Simulation summary

Q: What does r2SCAN+U give for Sr2Ni3O8 in C2/m?
A: The energy of formation is -1.52 eV per atom.

Task: estimate the HSE06+D3 result for hexagonal W7Te6S8 in P-6, hexagonal.
Answer: energy of formation -0.53 eV per atom

Task: estimate the r2SCAN+rVV10 result for monoclinic Sr2ErNbO6 in P2_1/c, monoclinic.
Answer: energy of formation -3.48 eV per atom

Task: estimate the DFT (r2SCAN) result for Rh2Si in Pnma.
Answer: energy of formation -0.74 eV per atom

Task: estimate the r2SCANh result for orthorhombic In18O19 in Imm2, orthorhombic.
Answer: energy of formation -1.55 eV per atom

Q: What does rev-vdW-DF2 give for hexagonal thallium(I) oxide (Tl2O) in P6_3mc, hexagonal?
A: The energy of formation is -0.64 eV per atom.
Experiment gives Tl2O (R-3m) a formation enthalpy of -42.1 kcal/mol.

Task: estimate the rev-vdW-DF2 result for trigonal AlSi7P2 in P-3m1, trigonal.
Answer: energy of formation -0.10 eV per atom

Q: What does DFT (PBEsol) give for Ti5Pt3 in P63/mcm?
A: The energy of formation is -0.78 eV per atom.

Task: estimate the DFT (r2SCAN) result for Mg3WN4 in Pmn21.
Answer: energy of formation -1.08 eV per atom

Q: What does DFT (r2SCAN) give for triclinic Li2MgHfNb2W3O18 in P1, triclinic?
A: The energy of formation is -2.69 eV per atom.

Task: estimate the r2SCAN+U result for trigonal CsK2Na3Mo6O12 in P-3m1, trigonal.
Answer: energy of formation -1.90 eV per atom

Task: estimate the DFT (r2SCAN) result for tetragonal ordered Sr0.5Ca0.5NiH3 in P4/mmm, tetragonal.
Answer: energy of formation -0.48 eV per atom

Q: What does hybrid DFT (HSE06) give for orthorhombic Cu2ZnSnSe2S2 in Fmm2, orthorhombic?
A: The energy of formation is -0.55 eV per atom.

Q: What does DFT (r2SCAN) give for orthorhombic Ba2Nb5V3O12 in Cmmm, orthorhombic?
A: The energy of formation is -2.65 eV per atom.

Task: estimate the DFT (r2SCAN) result for rhombohedral TaNbO3F3 in R3m, rhombohedral.
Answer: energy of formation -3.19 eV per atom

Task: estimate the r2SCAN+U result for rhombohedral Na2MnGeF6 in R3, rhombohedral.
Answer: energy of formation -2.67 eV per atom